Computed values

Li2SrGeS4 (I-42m, tetragonal), -1.6% (001) biaxial strain by DFT-PBE → directionally averaged hole effective mass (harmonic mean) 0.798 mₑ
Mo2S3Se (P2_1/m, monoclinic), uniaxial strain ε = +0.5% along [010] by PBE+D3(BJ) → directionally averaged hole effective mass (harmonic mean) 0.785 mₑ, E(ε) − E(0) 0.230 meV per atom, uniaxial normal stress (compression negative) 1.001 GPa
Sn4GeSiO8 (P3m1, trigonal) by PW91 (remark: doubtful) → directionally averaged hole effective mass (harmonic mean) 0.864 mₑ
Pb2SnTiO6 (R3m) by DFT-PBE → directionally averaged hole effective mass (harmonic mean) 0.693 mₑ